Simulation summary

## wurtzite aluminum nitride (P6$_{3}$mc), W$_{\mathrm{Al}}$, charge 0, spin 3/2, about Cs symmetry, nucleus: Al with 4 N at 1.86 to 1.90 Å, 3.31 Å from the atom with the most spin, mean of 2 alike
r2SCAN on HSE06 geometries results
remark: the ground state is unsure; the isotropic part lacks core polarization
isotropic ²⁷Al hyperfine coupling a: 6.82 MHz
axial ²⁷Al hyperfine coupling b (A∥ = a + 2b): 0.48 MHz

## α-alumina, N$_{\mathrm{O}}$-Mg$_{\mathrm{Al}}$, charge +1, spin 1/2, about C1 symmetry, nucleus: Al with 6 O at 1.83 to 1.98 Å, 2.84 Å from the atom with the most spin
r2SCAN on HSE06 geometries results
remark: the isotropic part lacks core polarization
isotropic ²⁷Al hyperfine coupling a: 19.7 MHz
axial ²⁷Al hyperfine coupling b (A∥ = a + 2b): 2.41 MHz